First-principles data

At the r2SCAN+rVV10 level, the reaction Ti-O + H2O → Ti-OH + H-O of one molecule with one Ti-O bond in a-SrTiO3 (at one 1.76 Å bond picked for a low transition state, with the attacked Ti bonded to 5 O, and the leaving O to 1 Ti and 2 Sr at angles of 96° and 141° to the bond, at the transition state) (remark: a learned potential made the glass; other bonds change too; the attacked bond doesn't fully break) shows a q_Bader(attacked Ti) of 2.24 e, a net atomic charge of the leaving O from Bader analysis of -1.27 e, a net atomic charge of the molecule's O from Bader analysis of -1.39 e and a net Bader charge on the transferring H of 0.62 e.

According to r2SCAN+rVV10, the reaction Ti-O + H2O → Ti-OH + H-O of one molecule with one Ti-O bond in amorphous TiO2 (at one 1.92 Å bond picked for a low transition state, with the attacked Ti bonded to 5 O, and the leaving O to 3 Ti at angles of 105° and 114° to the bond, before the molecule comes) (remark: a learned potential made the glass) has a q_Bader(attacked Ti) of 2.29 e and a net atomic charge of the leaving O from Bader analysis of -1.18 e.